DFT results

We ran r²SCAN on the (110) surface of YRuRhSn (F-43m) (9.2 Å film) and found that its mean nearest-neighbour distance is 2.770 angstrom, its slab thickness between the outermost nuclei is 7.367 angstrom and its shortest nearest-neighbor distance is 2.702 angstrom. We ran r²SCAN on CaPtAl4(110) (Cmcm) (thickness t = 8.1 Å) and found that its mean nearest-neighbour distance is 2.610 angstrom, its slab thickness between the outermost nuclei is 7.076 angstrom and its shortest nearest-neighbor distance is 2.431 angstrom. When the (11-20) surface of RuTlF6 (R-3m) (7.7 Å film) is calculated with HSE06, the mean nearest-neighbour distance is 1.985 angstrom, the slab thickness between the outermost nuclei is 6.644 angstrom and the shortest nearest-neighbor distance is 1.832 angstrom. When KAgF5(100) (C2/m) (thickness t = 4.2 Å) is calculated with r²SCAN, the mean nearest-neighbour distance is 2.078 angstrom, the slab thickness between the outermost nuclei is 2.567 angstrom and the shortest nearest-neighbor distance is 1.912 angstrom. We ran r²SCAN on B2 TiRu(110) (thickness t = 12.9 Å) and found that its mean nearest-neighbour distance is 2.608 angstrom, its slab thickness between the outermost nuclei is 10.88 angstrom and its shortest nearest-neighbor distance is 2.520 angstrom. When Mg3ZnAl3Ge2(10-10) (P-62m) (thickness t = 17.5 Å) is calculated with r²SCAN, the mean nearest-neighbour distance is 2.639 angstrom, the slab thickness between the outermost nuclei is 16.02 angstrom and the shortest nearest-neighbor distance is 2.554 angstrom. When AgZn4(110) (I4/m) (thickness t = 8.7 Å) is calculated with r²SCAN, the mean nearest-neighbour distance is 2.618 angstrom, the slab thickness between the outermost nuclei is 7.491 angstrom and the shortest nearest-neighbor distance is 2.606 angstrom. When AlCu(010) (P21/m) (thickness t = 8.0 Å) is calculated with r²SCAN, the mean nearest-neighbour distance is 2.493 angstrom, the slab thickness between the outermost nuclei is 6.104 angstrom and the shortest nearest-neighbor distance is 2.405 angstrom.